Calculated properties

WMoS2Se2 [P-6m2]; GFN1-xTB (tight binding); hole effective mass (harmonic mean over directions): 1.049 m0; G$_{VRH}$: 29.79 GPa; VRH-averaged elastic modulus E: 75.46 GPa; single-crystal elastic constant C11: 166.6 GPa; single-crystal elastic constant C12: 31.88 GPa
BaSrTi2O6 [Amm2]; r²SCAN+rVV10 (remark: doubtful); hole effective mass (harmonic mean over directions): 1.205 m0